C9H7BrCl3N3 in P21 by r2SCAN+rVV10 -> ΔE(VB1–VB2) 0.13 eV
Cs2Pd3Te4 in No. 69 by r2SCAN+rVV10 -> conduction-band effective mass 0.70 m_0